Simulation summary

Ge-site vacancy close to the SiO2/Si0.25Ge0.75(001) interface with relaxed Si0.25Ge0.75, 3.3 Å from interface 2 on the Si0.25Ge0.75 side, at a site with 3 Ge and 1 Si nearest neighbours by HISS (remark: one site in one model; a metastable level in HSE06; the defect moves or rebonds away from this site; its rebonding leaves an atom further out short of a bond; not converged with the cell's size; the same calculation in HSE06 missed its lab check) -> thermodynamic charge transition level ε(-3/-4) referenced to the Si0.25Ge0.75 valence band maximum 0.81 eV